First-principles data

Sr4ZrTi3O12 in P4/mmm, #123, (001)-oriented surface, top layer TiO2, then SrO and ZrO2, from the bulk band edges | DFT (r2SCAN) | electron affinity χ 4.14 eV
BaNiSn3 in I4mm, (100) surface, ending in BaNiSn3 over BaNiSn3 | DFT (r2SCAN) | mean of the two principal surface stresses (tension positive) 1.4 N/m
SrLaAgSe2S in Cmcm, #63, vacancy on the Ag sublattice | r2SCAN+rVV10 with HSE06 band edges | number of unpaired electrons (q = +1) 0.00 | number of unpaired electrons (q = 0) 1 | number of unpaired electrons (q = -1) 0.00
Mg2Mo3O8 in P6_3mc, #186, O interstitial, at the chemical potential limit most favorable to the defect | r2SCAN with HSE06 band edges (remark: further charges may be stable) | E_f(q = 0, EF = E_VBM) 3.71 eV | E_f(q = -1, EF = E_VBM) 4.89 eV | E_f(q = -2, EF = E_VBM) 6.47 eV